First-principles data

PBEsol on r2SCAN+rVV10 geometries predicts that Ruddlesden-Popper Sr2TiO4 ((001) film clamped to the lattice of LaNiO3, space group I4/mmm, the ideal Ruddlesden-Popper cell's axes a ≤ b) (remark: not checked against measurements) has a mean Sr Born charge Z* parallel to a of 2.40 e, a mean Born effective charge Z*_bb of Sr of 2.40 e, an average c-axis Born charge of strontium of 2.69 e, a mean Ti Born charge Z* parallel to a of 7.24 e, a mean Born effective charge Z*_bb of Ti of 7.24 e and an average c-axis Born charge of titanium of 4.96 e.

PBEsol on r2SCAN+rVV10 geometries predicts that Ruddlesden-Popper-type Sr4Ti3O10 (stress-free, space group Cmce, the ideal Ruddlesden-Popper cell's axes a ≤ b) (remark: not checked against measurements; its symmetry isn't settled) has a mean Sr Born charge Z* parallel to a of 2.47 e, a mean Born effective charge Z*_bb of Sr of 2.47 e, an average c-axis Born charge of strontium of 2.67 e, a mean Ti Born charge Z* parallel to a of 7.14 e, a mean Born effective charge Z*_bb of Ti of 7.14 e and an average c-axis Born charge of titanium of 6.19 e.

PBEsol on r2SCAN+rVV10 geometries gives a (001) SrTiO3/CaZrO3 perovskite SL (1 and 1 cation planes in turn, stress-free, space group Pc, pseudocubic axes a ≤ b) (remark: not checked against measurements) a mean Sr Born charge Z* parallel to a of 2.51 e, a mean Born effective charge Z*_bb of Sr of 2.51 e, an average c-axis Born charge of strontium of 2.50 e, a mean Ca Born charge Z* parallel to a of 2.49 e, a mean Born effective charge Z*_bb of Ca of 2.49 e and an average c-axis Born charge of calcium of 2.47 e.

PBEsol on r2SCAN+rVV10 geometries gives SrZrO3 (perovskite) ((110) layer biaxially strained by 0%, P-1 space group, pseudocubic a axis no longer than b) (remark: not checked against measurements) a mean Sr Born charge Z* parallel to a of 2.45 e, a mean Born effective charge Z*_bb of Sr of 2.51 e, an average c-axis Born charge of strontium of 2.51 e, a mean Zr Born charge Z* parallel to a of 5.94 e, a mean Born effective charge Z*_bb of Zr of 5.93 e and an average c-axis Born charge of zirconium of 5.94 e.

PBEsol on r2SCAN+rVV10 geometries predicts that Ruddlesden-Popper-type Sr2ZrO4 ((001) film, 0% epitaxial strain, P42/ncm phase, ideal RP cell axes, a ≤ b) (remark: not checked against measurements) has a mean Sr Born charge Z* parallel to a of 2.35 e, a mean Born effective charge Z*_bb of Sr of 2.35 e, an average c-axis Born charge of strontium of 2.63 e, a mean Zr Born charge Z* parallel to a of 5.85 e, a mean Born effective charge Z*_bb of Zr of 5.85 e and an average c-axis Born charge of zirconium of 4.98 e.

PBEsol on r2SCAN+rVV10 geometries predicts that perovskite SrTiO3 with 1 Ti replaced by Hf in a supercell of 4 formula units (film orientation: (001), in-plane lattice: clamped to LaNiO3, space group: P4, axes: pseudocubic with a ≤ b) (remark: not checked against measurements; for one orientation of the dopants) has a mean Sr Born charge Z* parallel to a of 2.47 e, a mean Born effective charge Z*_bb of Sr of 2.47 e, an average c-axis Born charge of strontium of 2.68 e, a mean Hf Born charge Z* parallel to a of 6.40 e, a mean Born effective charge Z*_bb of Hf of 6.40 e and an average c-axis Born charge of hafnium of 6.04 e.

PBEsol on r2SCAN+rVV10 geometries predicts that perovskite SrTiO3 with 7 Ti replaced by Hf in a supercell of 8 formula units (single SQS cell, stress σ = 0, SG P-1, pseudocubic setting with a ≤ b ≤ c) (remark: not checked against measurements) has a mean Sr Born charge Z* parallel to a of 2.49 e, a mean Born effective charge Z*_bb of Sr of 2.53 e, an average c-axis Born charge of strontium of 2.54 e, a mean Hf Born charge Z* parallel to a of 5.84 e, a mean Born effective charge Z*_bb of Hf of 5.83 e and an average c-axis Born charge of hafnium of 5.83 e.

PBEsol on r2SCAN+rVV10 geometries gives perovskite SrTiO3 with 1 Hf for Ti in 4 formula units ((001) film at -2% biaxial strain, space group P4, pseudocubic axes a ≤ b) (remark: not checked against measurements; for one orientation of the dopants) a mean Sr Born charge Z* parallel to a of 2.48 e, a mean Born effective charge Z*_bb of Sr of 2.48 e, an average c-axis Born charge of strontium of 2.65 e, a mean Hf Born charge Z* parallel to a of 6.40 e, a mean Born effective charge Z*_bb of Hf of 6.40 e and an average c-axis Born charge of hafnium of 6.30 e.

PBEsol on r2SCAN+rVV10 geometries predicts that SrTiO3 (perovskite) ((001) film clamped to the lattice of BaSnO3, space group Ima2, pseudocubic axes a ≤ b) (remark: not checked against measurements) has a mean Sr Born charge Z* parallel to a of 2.64 e, a mean Born effective charge Z*_bb of Sr of 2.64 e, an average c-axis Born charge of strontium of 2.43 e, a mean Ti Born charge Z* parallel to a of 5.03 e, a mean Born effective charge Z*_bb of Ti of 5.03 e and an average c-axis Born charge of titanium of 6.49 e.

PBEsol on r2SCAN+rVV10 geometries gives perovskite SrTiO3 with 4 Sr replaced by Ba in a supercell of 8 formula units (monoclinic Cc, single special quasirandom structure at zero stress, pseudocubic axes a ≤ b ≤ c) (remark: not checked against measurements) a mean Sr Born charge Z* parallel to a of 2.58 e, a mean Born effective charge Z*_bb of Sr of 2.58 e, an average c-axis Born charge of strontium of 2.59 e, a mean Ba Born charge Z* parallel to a of 2.76 e, a mean Born effective charge Z*_bb of Ba of 2.76 e and an average c-axis Born charge of barium of 2.79 e.

PBEsol on r2SCAN+rVV10 geometries predicts that a perovskite cell of 4 SrTiO3 units with co-substitution of 1 Sr by La and 1 Ti by Al (most stable configuration found, (001)-oriented film, +3% epitaxial strain, P1 symmetry, pseudocubic a ≤ b) (remark: not checked against measurements; for one orientation of the dopants) has a mean Sr Born charge Z* parallel to a of 2.60 e, a mean Born effective charge Z*_bb of Sr of 2.61 e, an average c-axis Born charge of strontium of 2.56 e, a mean La Born charge Z* parallel to a of 4.28 e, a mean Born effective charge Z*_bb of La of 4.29 e and an average c-axis Born charge of lanthanum of 4.08 e.

PBEsol on r2SCAN+rVV10 geometries predicts that a (110) SrTiO3/LaAlO3 perovskite SL (1 and 1 cation planes in turn, stress-free, space group Pmma, pseudocubic axes a ≤ b) (remark: not checked against measurements) has a mean Sr Born charge Z* parallel to a of 2.71 e, a mean Born effective charge Z*_bb of Sr of 2.71 e, an average c-axis Born charge of strontium of 2.54 e, a mean La Born charge Z* parallel to a of 4.21 e, a mean Born effective charge Z*_bb of La of 4.21 e and an average c-axis Born charge of lanthanum of 4.36 e.